1. glassy As₂Se₃, reaction As-As + H2 → As-H + H-As of one molecule with one As-As bond, at one 2.51 Å bond picked for a low transition state and as typical, with the attacked As bonded to 1 Se and 2 As, and the leaving As to 2 Se and 1 As at angles of 89° and 107° to the bond: r2SCAN on r2SCAN+rVV10 geometries (remark: the same calculation in r2SCAN+rVV10 missed its lab check on reaction energies; a learned potential made the glass) energy of reaction from the separated gas molecule and glass, negative when energetically favored 0.71 eV